{"compound": "orthorhombic Ni₂IrZn", "space_group": "#65", "method": "r2SCAN", "V/N [Å³ per atom]": 12.1}
{"compound": "orthorhombic La₆Ag₅Sn", "space_group": "#71", "method": "r2SCAN", "mean net atomic charge of La from Bader analysis [e]": 1.32, "mean net atomic charge of Ag from Bader analysis [e]": -1.27, "mean net atomic charge of Sn from Bader analysis [e]": -1.55}
{"compound": "La3AsNS", "space_group": "P21/m", "method": "r²SCAN+rVV10", "partial DOS of La 5d states at EF per eV and La atom": 0.49, "partial DOS of La 4f states at EF per eV and La atom": 0.063, "partial DOS of As 4s states at EF per eV and As atom": 0.003, "partial DOS of As 4p states at EF per eV and As atom": 0.078, "partial DOS of N 2p states at EF per eV and N atom": 0.094, "partial DOS of S 3p states at EF per eV and S atom": 0.054}
{"compound": "orthorhombic BaSrSn", "space_group": "#62", "method": "r2SCAN", "single-crystal elastic constant C11 [GPa]": 39.4, "single-crystal elastic constant C12 [GPa]": 15.3, "single-crystal elastic constant C13 [GPa]": 15.9, "single-crystal elastic constant C22 [GPa]": 48.0, "single-crystal elastic constant C23 [GPa]": 20.3, "single-crystal elastic constant C33 [GPa]": 44.8}
{"compound": "Sc3VNi12", "space_group": "P4/mmm", "method": "r2SCAN", "calculated band gap Eg [eV]": 0.00}
{"compound": "monoclinic CsCr₂TiO₈", "space_group": "#12", "method": "r²SCAN+U", "V/N [Å³ per atom]": 17.4}
{"compound": "orthorhombic BaZn₅", "space_group": "#63", "method": "r2SCAN", "Bader volume averaged over Ba sites [Å^3]": 27.3, "Bader volume averaged over Zn sites [Å^3]": 18.1}
{"compound": "Y2ScB6", "space_group": "Pbam", "method": "r2SCAN", "V/N [Å³ per atom]": 11.6}
{"compound": "skutterudite PrFe₄As₁₂", "method": "r2SCAN", "net moment of the non-4f electrons [μB per formula unit]": 0.95, "magnetization excluding 4f moments [T]": 0.039, "Fermi-level spin polarization in percent (4f moments excluded)": -96}
{"compound": "Rh2Ir3Pt2", "space_group": "Cmmm", "method": "r2SCAN", "electric field gradient Vzz at Rh [×10²¹ V/m²]": 2.07, "asymmetry parameter η of the Rh EFG tensor": 0.41}
{"compound": "orthorhombic BaMg₂Zn", "space_group": "#63", "method": "r2SCAN", "real permittivity ε′ at 633 nm": -9.7, "imaginary part of the dielectric constant at a wavelength of 633 nm": 19}
{"compound": "tetragonal CuAmOTe", "space_group": "#129", "method": "r2SCAN", "electronic density of states at the Fermi level N(EF) [per eV per atom]": 0.53}